Calculated properties

HSE06 predicts that a (100) slab of orthorhombic ScRhSi$_{3}$ (scandium rhodium silicide) (Cmmm) (thickness t = 5.9 Å) (remark: doubtful: it includes the strain energy of another functional's geometry) has a surface energy of 1.7 J/m².
PET-OMat-S (machine-learned potential) gives a (10$\bar{1}$0) slab of hexagonal intermetallic Ti$_{2}$CoGa$_{3}$ (P6$_{3}$/mmc) (thickness t = 4.3 Å) a surface energy of 1.4 J/m².
r2SCAN predicts that a (101) slab of tetragonal intermetallic Mn$_{5}$Fe$_{2}$Ni$_{3}$ (P4/mmm) (thickness t = 11.2 Å) has a surface energy of 2.1 J/m².
r²SCAN+rVV10 predicts that a (110) slab of cubic LaOH (F$\bar{4}$3m) (thickness t = 6.0 Å) has a surface energy of 1.0 J/m².
MACE-MPA-0 (machine-learned potential) predicts that the (010) surface of Sr2Bi2O2S3 (C2/m) (4.0 Å film) has a surface energy of 0.4 J/m².
HSE06 predicts that a (010) slab of monoclinic TiAlV$_{2}$C$_{4}$ (titanium aluminum vanadium carbide) (C2/m) (thickness t = 4.4 Å) (remark: doubtful: it includes the strain energy of another functional's geometry) has a surface energy of 3.3 J/m².
N12 predicts that a (100) slab of tetragonal SrAuZnSi$_{2}$ (strontium gold zinc silicide) (I$\bar{4}$m2) (thickness t = 8.5 Å) (remark: doubtful: it includes the strain energy of another functional's geometry) has a surface energy of 1.0 J/m².
HSE12s gives the (100) surface of V5Al (Cmmm) (8.6 Å film) (remark: doubtful: it includes the strain energy of another functional's geometry) a surface energy of 2.8 J/m².
PBEsol predicts that a (101) slab of rutile MoO$_{2}$ (P4$_{2}$/mnm) (thickness t = 10.4 Å) has a surface energy of 1.4 J/m².
optB88-vdW predicts that a (110) slab of cubic intermetallic ZrAuIn (F$\bar{4}$3m) (thickness t = 6.8 Å) (remark: doubtful: it includes the strain energy of another functional's geometry) has a surface energy of 1.7 J/m².
r²SCAN+D3(BJ) predicts that a (11$\bar{2}$0) slab of hexagonal intermetallic ScInAl (P$\bar{6}$m2) (thickness t = 11.6 Å) has a surface energy of 1.2 J/m².
HSE06 predicts that a (100) slab of tetragonal intermetallic PtPd$_{3}$ (I4/mmm) (thickness t = 3.9 Å) (remark: doubtful: it includes the strain energy of another functional's geometry) has a surface energy of 1.6 J/m².
LDA gives a (001) slab of monoclinic InGaTe$_{3}$ (indium gallium telluride) (P2$_{1}$/c) (thickness t = 22.1 Å) (remark: doubtful: it includes the strain energy of another functional's geometry) a surface energy of 0.4 J/m².
r2SCAN gives a (100) slab of tetragonal SrIr$_{2}$Ge$_{2}$ (strontium iridium germanide) (I4/mmm) (thickness t = 6.3 Å) a surface energy of 1.5 J/m².
r2SCAN gives a (001) slab of lakargiite (ZrCaO$_{3}$) (thickness t = 11.1 Å) a surface energy of 1.3 J/m².
PET-OMAD-S (machine-learned potential) predicts that the (110) surface of YSc2Pd3 (P4/mmm) (9.4 Å film) has a surface energy of 1.1 J/m².
PET-OMat-S (machine-learned potential) predicts that a (101) slab of tetragonal PrAgSb$_{2}$ (praseodymium silver antimonide) (P4/nmm) (thickness t = 4.0 Å) has a surface energy of 0.7 J/m².
r2SCAN gives the (110) surface of Ta5W4Pt (P4/mmm) (4.6 Å film) a surface energy of 2.8 J/m².
PET-OMAD-S (machine-learned potential) predicts that a (001) slab of tetragonal YZr$_{4}$N$_{4}$ (yttrium zirconium nitride) (I4/m) (thickness t = 9.1 Å) has a surface energy of 1.5 J/m².
r²SCAN+rVV10 gives a (001) slab of orthorhombic CaRuO$_{3}$ (calcium ruthenium oxide) (Pnma) (thickness t = 10.6 Å) (remark: doubtful: it includes the strain energy of another functional's geometry) a surface energy of 1.7 J/m².
PET-OMat-S (machine-learned potential) gives a (11$\bar{2}$0) slab of trigonal TaSi$_{2}$C$_{3}$ (P3m1) (thickness t = 5.6 Å) a surface energy of 0.6 J/m².
PET-OMAD-S (machine-learned potential) gives a (001) slab of orthorhombic intermetallic HfTiBi (Pnma) (thickness t = 9.1 Å) a surface energy of 1.3 J/m².
HSE06 predicts that a (100) slab of monoclinic intermetallic Ir$_{2}$Co (C2/m) (thickness t = 9.3 Å) (remark: doubtful: it includes the strain energy of another functional's geometry) has a surface energy of 2.9 J/m².
r2SCAN gives a (100) slab of tetragonal Zr$_{2}$TiO$_{6}$ (zirconium titanium oxide) (P4$_{2}$/mnm) (thickness t = 4.8 Å) a surface energy of 1.1 J/m².
MACE-MPA-0 (machine-learned potential) gives a (101) slab of tetragonal intermetallic AuCuIn$_{4}$ (P4/mmm) (thickness t = 3.7 Å) a surface energy of 0.5 J/m².
PET-MAD-S 1.6 (machine-learned potential) gives a (110) slab of tetragonal ordered Ta$_{0.5}$Nb$_{0.5}$Mo (P4/mmm) (thickness t = 4.5 Å) a surface energy of 2.7 J/m².
SevenNet-l3i5 (machine-learned potential) gives the (010) surface of Rb2CaZn2Se4 (C2/m) (6.2 Å film) a surface energy of 0.4 J/m².
BLYP gives the (100) surface of V5Ge (Cmmm) (4.1 Å film) (remark: doubtful: it includes the strain energy of another functional's geometry) a surface energy of 1.8 J/m².
BLYP predicts that a (10$\bar{1}$0) slab of L11-ordered CuAu (thickness t = 12.2 Å) (remark: doubtful: it includes the strain energy of another functional's geometry) has a surface energy of 0.8 J/m².
LDA gives the (10-10) surface of LaNiAl4Ge2 (R-3m) (5.9 Å film) (remark: doubtful: it includes the strain energy of another functional's geometry) a surface energy of 1.5 J/m².
PBEsol predicts that a (010) slab of orthorhombic intermetallic BaCu$_{2}$Al (Pmmn) (thickness t = 13.9 Å) has a surface energy of 1.0 J/m².
LDA gives a (11$\bar{2}$0) slab of rhombohedral Zn$_{3}$Cd$_{2}$S$_{2}$Se$_{3}$ (R3m) (thickness t = 4.0 Å) (remark: doubtful: it includes the strain energy of another functional's geometry) a surface energy of 0.4 J/m².